First-principles data

With CCSD(T)//PBE0-D3(BJ), we obtain for the gas-phase reaction Sc(NEtMe)3 + NH3 → Sc(NH2)(NEtMe)2 + HNEtMe (remark: not checked against measurements; the saddle lies below the separated products; the reactants first form a complex; the barrier from the reactants' complex may be much higher) a ΔH‡ (298 K), one step, relative to separated reactants of -61.7 kJ mol⁻¹.
With r2SCAN-D4//ωB97X-D3(BJ), we obtain for the gas-phase abstraction Ir(acac)(CO)2 + NH2 → Ir(CH3C(O)CHC(CH2)O)(CO)2 + NH3 (acac: acetylacetonate) (remark: the same calculation in ωB97M-V missed its lab check on activation energies) a ΔH‡ (298 K, doublet path, vs. separated reactants) of 1.3 kJ mol⁻¹.
Calculations on the gas-phase oxidative addition RhCp + H2O → RhHCp(OH) with CCSD(T)//ωB97X-D3(BJ) (remark: the same calculation in ωB97M-V missed its lab check on activation energies; its basis overbinds saddles with such heavy atoms, so the barrier is probably too low) yield an activation enthalpy ΔH‡ at 298 K for the triplet pathway from isolated reactants of 34.0 kJ mol⁻¹.
Calculations on the gas-phase reaction SnMe3(iBu) → SnHMe3 + Me2C=CH2 with ωB97M-V//PBE0-D3(BJ) (remark: not checked against measurements) yield an enthalpy of activation at 298 K (one step) of 295.5 kJ mol⁻¹, a Gibbs free energy of activation at 298 K and 1 bar (one step) of 299 kJ mol⁻¹, a Gibbs free energy of activation at 500 K and 1 bar (one step) of 300 kJ mol⁻¹ and a Gibbs free energy of activation at 700 K and 1 bar (one step) of 301 kJ mol⁻¹.
Calculations on the gas-phase reaction Zr(OtBu)4 + NH3 → Zr(NH2)(OtBu)3 + tBuOH with ωB97M-V//PBE0-D3(BJ) (remark: not checked against measurements; the saddle lies below the separated products; the barrier from the reactants' complex may be much higher) yield a ΔH‡ (298 K), one step, relative to separated reactants of 33.6 kJ mol⁻¹, a GTS − ΣG(separated reactants) at 298 K and 1 bar, one step of 94 kJ mol⁻¹, a GTS − ΣG(separated reactants) at 500 K and 1 bar, one step of 135 kJ mol⁻¹ and a GTS − ΣG(separated reactants) at 700 K and 1 bar, one step of 175 kJ mol⁻¹.
With PBE0-D3(BJ)//ωB97X-D3(BJ), we obtain for the gas-phase reaction Si(CH3)3(NHSi(CH3)3) + cyclo[OSiH2OSiH2OSiH2] → Si(CH3)3(NHSiH2OSiH2OSiH2OSi(CH3)3) (second reactant: a molecular model of a siloxane ring of three Si; surface modeled: silica) (remark: not checked against measurements) an activation enthalpy at 298 K relative to the separated reactants on the singlet surface of 98.3 kJ mol⁻¹.
With ωB97M-V//PBE0-D3(BJ), we obtain for the gas-phase reaction Pt(dmap)2 + H2O → Pt(OH)(dmap) + Hdmap (dmap: 1-dimethylamino-2-propoxo) (remark: not checked against measurements; the saddle lies below the separated products; the barrier from the reactants' complex may be much higher) a ΔH‡ (298 K), one step, relative to separated reactants of 88.6 kJ mol⁻¹, a GTS − ΣG(separated reactants) at 298 K and 1 bar, one step of 134 kJ mol⁻¹, a GTS − ΣG(separated reactants) at 500 K and 1 bar, one step of 164 kJ mol⁻¹ and a GTS − ΣG(separated reactants) at 700 K and 1 bar, one step of 195 kJ mol⁻¹.
With PBE0-D3(BJ), we obtain for the gas-phase reaction TiCp(OMe)3 + HF → TiF(OMe)3 + CpH (remark: not checked against measurements; the barrier from the reactants' complex may be much higher) a ΔH‡ (298 K), one step, relative to separated reactants of 43.0 kJ mol⁻¹ and an activation entropy at 298 K and 1 bar for a single step, relative to separated reactants of -146 J/(mol K).
With PBE0-D3(BJ), we obtain for the gas-phase reaction ZnMe2 + HF → ZnMeF + CH4 (remark: not checked against measurements; the barrier from the reactants' complex may be much higher) a ΔH‡ (298 K), one step, relative to separated reactants of 28.8 kJ mol⁻¹ and an activation entropy at 298 K and 1 bar for a single step, relative to separated reactants of -121 J/(mol K).
Calculations on the gas-phase formation of Ir(C2H5)(acac)I(CO)2 from Ir(acac)(CO)2 and CH3CH2I via oxidative addition (acac: acetylacetonate) with ωB97M-V//ωB97X-D3(BJ) (remark: this method missed its lab check on activation energies; backside and radical paths weren't searched) yield an activation enthalpy at 298 K relative to the separated reactants on the singlet surface of 172.7 kJ mol⁻¹.
With ωB97M-V//PBE0-D3(BJ), we obtain for the gas-phase reaction SiH3Me + H2O → SiH3(OH) + CH4 (remark: not checked against measurements; the barrier from the reactants' complex may be much higher) a ΔH‡ (298 K), one step, relative to separated reactants of 187.5 kJ mol⁻¹, a GTS − ΣG(separated reactants) at 298 K and 1 bar, one step of 228 kJ mol⁻¹, a GTS − ΣG(separated reactants) at 500 K and 1 bar, one step of 256 kJ mol⁻¹ and a GTS − ΣG(separated reactants) at 700 K and 1 bar, one step of 284 kJ mol⁻¹.
With r2SCAN-D4//PBE0-D3(BJ), we obtain for the gas-phase reaction Si2H6 + H2O → SiH2(SiH3)(OH) + H2 (remark: not checked against measurements; the barrier from the reactants' complex may be much higher) a ΔH‡ (298 K), one step, relative to separated reactants of 134.9 kJ mol⁻¹.
With r2SCAN-D4//PBE0-D3(BJ), we obtain for the gas-phase reaction Y(iPr-amd)3 + H2O → Y(OH)(iPr-amd)2 + HiPr-amd (iPr-amd: N,N'-diisopropylacetamidinato) (remark: not checked against measurements; the saddle lies below the separated products; the reactants first form a complex; the barrier from the reactants' complex may be much higher) a ΔH‡ (298 K), one step, relative to separated reactants of -59.8 kJ mol⁻¹.
Calculations on the gas-phase reaction Mg(tBu)2 → MgH(tBu) + Me2C=CH2 with r2SCAN-D4//PBE0-D3(BJ) (remark: not checked against measurements) yield an enthalpy of activation at 298 K (one step) of 112.6 kJ mol⁻¹.
With ωB97M(2)//PBE0-D3(BJ), we obtain for the gas-phase reaction HfBr4 + HF → HfFBr3 + HBr (remark: not checked against measurements; the barrier from the reactants' complex may be much higher) a ΔH‡ (298 K), one step, relative to separated reactants of 10.7 kJ mol⁻¹.
Calculations on the gas-phase reaction Al(CH3CH(CH2)CH3)2Br → AlH(CH3CH(CH2)CH3)Br + CH3C(CH2)CH3 with RPBE//PBE0-D3(BJ) (remark: the same calculation in ωB97M-V missed its lab check on main-group barriers) yield an activation enthalpy at 298 K (one step) of 99.0 kJ mol⁻¹.
Calculations on the gas-phase formation of TiClI3 and HI from TiI4 and HCl by protonolysis with ωB97M-V//ωB97X-D3(BJ) (remark: this method missed its lab check on activation energies) yield an activation enthalpy at 298 K relative to the separated reactants on the singlet surface of 59.5 kJ mol⁻¹.
Calculations on the gas-phase reaction Nb(NMe2)5 + NH3 → Nb(NH2)(NMe2)4 + HNMe2 with ωB97M(2)//PBE0-D3(BJ) (remark: not checked against measurements; the barrier from the reactants' complex may be much higher) yield a ΔH‡ (298 K), one step, relative to separated reactants of 21.9 kJ mol⁻¹.
With r2SCAN-D4//PBE0-D3(BJ), we obtain for the gas-phase reaction Ge(NHtBu)4 → Ge(NH2)(NHtBu)3 + Me2C=CH2 (remark: not checked against measurements) an enthalpy of activation at 298 K (one step) of 255.9 kJ mol⁻¹.
Calculations on the gas-phase reaction AlH2(EtCp) → AlH + cyclo[C(CH2CH3)CHCH2CHCH] with rev-vdW-DF2//PBE0-D3(BJ) (remark: the same calculation in ωB97M-V missed its lab check on main-group barriers; the saddle lies below the separated products; a bond opens before this saddle, over an unknown barrier) yield an activation enthalpy at 298 K (one step) of 167.1 kJ mol⁻¹.
With r2SCAN-D4//ωB97X-D3(BJ), we obtain for the gas-phase reaction Hf(CH3O)(MeCp)2(CH3) + Si(NH2)4 → Hf(NHSi(NH2)3)(CH3O)(MeCp)2 + CH4 (second reactant: a molecular model of an amino group; surface modeled: silicon nitride) (remark: not checked against measurements) an activation enthalpy at 298 K relative to the separated reactants on the singlet surface of 67.0 kJ mol⁻¹.
With r2SCAN-D4//ωB97X-D3(BJ), we obtain for MoF6 + BH3 → MoHF5 + BH2F (gas-phase ligand exchange) (remark: not checked against measurements) an activation enthalpy at 298 K relative to the separated reactants on the singlet surface of 15.3 kJ mol⁻¹.
With r2SCAN-D4//ωB97X-D3(BJ), we obtain for the gas-phase protolysis Rh(C2H4)2Cp + HCOOH → Rh(C2H4)2(HCOO) + CpH (remark: the same calculation in ωB97M-V missed its lab check on activation energies; part of the path wasn't followed, so the barrier may be higher) an activation enthalpy at 298 K relative to the separated reactants on the singlet surface of 75.5 kJ mol⁻¹.
Calculations on MoO2I2 + Zn(C2H5)2 → MoO2(C2H5)I + Zn(C2H5)I (gas-phase ligand exchange) with ωB97M-V//ωB97X-D3(BJ) (remark: not checked against measurements) yield an activation enthalpy at 298 K relative to the separated reactants on the singlet surface of 4.8 kJ mol⁻¹.
With CCSD(T)//ωB97X-D3(BJ), we obtain for SiH3N(CH3)2 + BCl3 → SiH2ClN(CH3)2 + BHCl2 (gas-phase ligand exchange) (remark: not checked against measurements) an activation enthalpy at 298 K relative to the separated reactants on the singlet surface of 46.1 kJ mol⁻¹.
Calculations on the gas-phase reaction Ge(OiPr)2 → Ge(OH)(OiPr) + propene with CCSD(T)//PBE0-D3(BJ) (remark: not checked against measurements) yield an enthalpy of activation at 298 K (one step) of 257.5 kJ mol⁻¹.
Calculations on the gas-phase oxidative addition MoCp2 + SiH2Cl2 → Mo(SiH2Cl)Cp2Cl with r2SCAN-D4//ωB97X-D3(BJ) (remark: the same calculation in ωB97M-V missed its lab check on activation energies) yield an activation enthalpy ΔH‡ at 298 K for the triplet pathway from isolated reactants of -17.1 kJ mol⁻¹.
With ωB97M(2)//PBE0-D3(BJ), we obtain for the gas-phase reaction Al(CH3CH(CH2)CH3)2(Me-amd) → Al(CH3CH(CH2)CH2)(Me-amd) + CH3CH(CH3)CH3 (Me-amd: N,N'-dimethylacetamidinate) (remark: the same calculation in ωB97M-V missed its lab check on main-group barriers) an activation enthalpy at 298 K (one step) of 247.0 kJ mol⁻¹.
Calculations on the gas-phase oxidative addition Ru(PhEt) + CH3OH → RuH(CH3O)(PhEt) (PhEt: ethylbenzene) with PW6B95-D3(BJ)//ωB97X-D3(BJ) (ωB97X-V for some structures) (remark: the same calculation in ωB97M-V missed its lab check on activation energies) yield an activation enthalpy at 298 K relative to the separated reactants on the singlet surface of -5.4 kJ mol⁻¹.
Calculations on the gas-phase reaction RuO4 + cyclo[NHSiH2NHSiH2] → RuO3(cyclo[NSiH2NHSiH2])(OH) (second reactant: a molecular model of a silazane ring of two Si; surface modeled: silicon nitride) with PW6B95-D3(BJ)//ωB97X-D3(BJ) (remark: not checked against measurements; a structure keeps a stray imaginary mode; spin-contaminated) yield an activation enthalpy at 298 K relative to the separated reactants on the singlet surface of 131.3 kJ mol⁻¹.
With r2SCAN-D4//ωB97X-D3(BJ), we obtain for the gas-phase abstraction Rh(Me-amd)(CO)2 + OH → Rh(CH3NC(CH2)NCH3)(CO)2 + H2O (Me-amd: N,N'-dimethylacetamidinate) (remark: the same calculation in ωB97M-V missed its lab check on activation energies) a ΔH‡ (298 K, doublet path, vs. separated reactants) of -54.0 kJ mol⁻¹.
With PBE0-D3(BJ), we obtain for the gas-phase reaction TiCp2Me2 + NH3 → TiCpMe2(NH2) + CpH (remark: not checked against measurements; the barrier from the reactants' complex may be much higher) a ΔH‡ (298 K), one step, relative to separated reactants of 125.1 kJ mol⁻¹ and an activation entropy at 298 K and 1 bar for a single step, relative to separated reactants of -134 J/(mol K).